Simulation summary

tantalum carbide (space group Fm-3m, #225), freestanding 1.01-nm-diameter nanowire oriented along the [100] direction, 32 atoms per unit cell, composition Ta16C16; r2SCAN meta-GGA; mean relative bond-length change Δd/d_0 on relaxing the ideal bulk-truncated structure: -1.0 %; largest center-to-center distance between atoms across the nanowire: 9.4 Å